Calculated properties

r²SCAN predicts that the VTi₂O₄(010) surface [Fdd2] has a work function of 3.6 eV.
r²SCAN gives the (10-14) surface of Rh2AuSn4 [R-3m] a work function of 4.5 eV.